1. molybdenum: r2SCAN density ρ 10.19 g/cc, decomposition energy (negative if stable) 2 meV/atom, E_coh 5.63 eV atom⁻¹, D(EF) 0.55 per eV per atom [experiment: density 10.2 g/cm³ (bcc, 298 K), cohesive energy 6.82 eV per atom (0 K)]
2. Nb2 O4 Sr1 in Pbcm: r2SCAN density ρ 5.97 g/cc, decomposition energy (negative if stable) -28 meV/atom, E_coh 6.61 eV atom⁻¹
3. BaAuAs in P63/mmc: r2SCAN density ρ 8.22 g/cc, decomposition energy (negative if stable) -147 meV/atom, E_coh 3.86 eV atom⁻¹, D(EF) 0.04 per eV per atom
4. SrZn2O3 in Immm: r2SCAN density ρ 5.99 g/cc, decomposition energy (negative if stable) 33 meV/atom, E_coh 4.27 eV atom⁻¹
5. Ce2 Zn17 in R-3m: r2SCAN density ρ 7.60 g/cc, decomposition energy (negative if stable) -6 meV/atom, E_coh 2.01 eV atom⁻¹, D(EF) 0.28 per eV per atom
6. Ba2 Hf3 Nb4 O18 in P2_1/c: r2SCAN density ρ 6.60 g/cc, decomposition energy (negative if stable) 33 meV/atom, E_coh 7.02 eV atom⁻¹
7. Al1 Cd1 Sb1 Se1 in R3m: r2SCAN+rVV10 density ρ 4.93 g/cc, decomposition energy (negative if stable) -15 meV/atom, E_coh 3.16 eV atom⁻¹
8. Hf2 Ir1 N2 in I4/mmm: r2SCAN density ρ 15.55 g/cc, decomposition energy (negative if stable) 47 meV/atom, E_coh 7.45 eV atom⁻¹, D(EF) 0.29 per eV per atom
9. Pt3 Sn4 U3 in I-43d: r2SCAN density ρ 12.51 g/cc, decomposition energy (negative if stable) 16 meV/atom, E_coh 5.32 eV atom⁻¹, D(EF) 0.97 per eV per atom
10. C5 Sc1 Ta5 in Cm, NM calculation: r2SCAN density ρ 12.61 g/cc, E_coh 8.16 eV atom⁻¹, D(EF) 0.332 per eV per atom
11. La3PtSi3 in Imm2: r2SCAN+rVV10 density ρ 6.81 g/cc, decomposition energy (negative if stable) 36 meV/atom, E_coh 5.72 eV atom⁻¹, D(EF) 0.58 per eV per atom
12. Nb2 O8 Sn1 Zn1 in C2/c: r2SCAN density ρ 6.02 g/cc, E_coh 5.81 eV atom⁻¹
13. C1 Ga1 La3 in Pm-3m: r2SCAN density ρ 5.93 g/cc, decomposition energy (negative if stable) 64 meV/atom, E_coh 4.80 eV atom⁻¹, D(EF) 0.62 per eV per atom
14. Ge1 O8 Ti3 in Cmmm: r2SCAN density ρ 4.70 g/cc, decomposition energy (negative if stable) 32 meV/atom, E_coh 6.31 eV atom⁻¹
15. Cu2 In1 Mg6 in Immm: LDA density ρ 3.82 g/cc, decomposition energy (negative if stable) 23 meV/atom, D(EF) 0.32 per eV per atom
16. Mn1 Pt7 Rh16 in Cm: r2SCAN density ρ 14.97 g/cc, decomposition energy (negative if stable) 37 meV/atom, E_coh 5.48 eV atom⁻¹, D(EF) 1.38 per eV per atom
17. S3 Sn1 Sr1 in Pnma: r2SCAN+rVV10 density ρ 4.44 g/cc, decomposition energy (negative if stable) -23 meV/atom, E_coh 4.24 eV atom⁻¹
18. α-BaZn2As2 in Pnma: r2SCAN+rVV10 density ρ 6.09 g/cc, decomposition energy (negative if stable) -121 meV/atom, E_coh 3.19 eV atom⁻¹
19. Cu1 Mg1 Sn3 in Cmmm: r2SCAN density ρ 6.08 g/cc, decomposition energy (negative if stable) 246 meV/atom, E_coh 2.94 eV atom⁻¹, D(EF) 0.36 per eV per atom
20. Ca1 Fe1 O6 Te1 in C2: r2SCAN+rVV10 density ρ 4.74 g/cc, decomposition energy (negative if stable) -4 meV/atom, E_coh 4.81 eV atom⁻¹
21. Gd1 Ni2 in Fd-3m: r2SCAN density ρ 10.00 g/cc, decomposition energy (negative if stable) -3 meV/atom, E_coh 4.78 eV atom⁻¹, D(EF) 0.38 per eV per atom
22. Hf8 O48 Os1 Ti15 in P1: r2SCAN density ρ 6.22 g/cc, decomposition energy (negative if stable) 46 meV/atom, E_coh 7.03 eV atom⁻¹
23. Er2 O4 Sr1 in Pnma: r2SCAN+rVV10 density ρ 8.20 g/cc, decomposition energy (negative if stable) -27 meV/atom
24. Nd3TaO7 in C2221: r2SCAN density ρ 7.46 g/cc, decomposition energy (negative if stable) -35 meV/atom
25. Fe5Pd in Cmmm: r2SCAN density ρ 8.52 g/cc, decomposition energy (negative if stable) 29 meV/atom, E_coh 4.59 eV atom⁻¹, D(EF) 0.58 per eV per atom
26. Mg5Rh6Ge in Immm: r2SCAN density ρ 7.78 g/cc, decomposition energy (negative if stable) -10 meV/atom, E_coh 4.34 eV atom⁻¹, D(EF) 0.36 per eV per atom
27. Mn1 P2 V1 in P-3m1: r2SCAN density ρ 4.94 g/cc, decomposition energy (negative if stable) 1 meV/atom, E_coh 4.40 eV atom⁻¹, D(EF) 0.36 per eV per atom
28. Ba24 Hf5 Mo1 O36 in P-3: r2SCAN density ρ 6.72 g/cc, decomposition energy (negative if stable) 56 meV/atom, E_coh 5.91 eV atom⁻¹
29. Y16AgZn7S32 in P-43m: r2SCANh density ρ 3.76 g/cc, decomposition energy (negative if stable) 74 meV/atom
30. HoNbB4 in Pbam: r2SCAN density ρ 7.65 g/cc, decomposition energy (negative if stable) 137 meV/atom, D(EF) 0.14 per eV per atom
31. Hf1 P1 Zr1 in Pnnm: r2SCAN density ρ 8.85 g/cc, decomposition energy (negative if stable) -13 meV/atom, E_coh 6.31 eV atom⁻¹, D(EF) 0.52 per eV per atom
32. Ge1 Ho1 Ti1 in P4/nmm, NM calculation: r2SCAN density ρ 7.66 g/cc, D(EF) 0.79 per eV per atom